Calculated properties

We ran r2SCAN+rVV10 on the (110) face of Ti2CrRh (space group P4/mmm) (8.5 Å thick film) and found that its vacuum work function is 4.4 eV.